Simulation summary

Compound & Case & Theory & Remark & O 1s binding energy shift without final-state effects, relative to the O average in the defect-free film [eV] & Initial-state oxygen 1s core-electron binding energy minus that of the same atom without the defect [eV] \\
\hline
a-InGaZnO₄ model prepared by cooling at 3 K/ps & O atom (bonded to 3 In and 1 Ga; 2.84 Å from the defect) at an O vacancy (charge +2; the missing O was bonded to 1 In, 1 Ga and 1 Zn; nearest metals Ga at 2.2 Å, In at 2.3 Å, Zn at 2.3 Å, Zn at 2.7 Å and Zn at 3.2 Å) & r2SCAN meta-GGA & not checked against measurements; a learned potential made the glass; without the cell's charged background, about 0.2 eV higher per unit of positive charge; with the core hole its sign may differ & 0.51 & 0.21 \\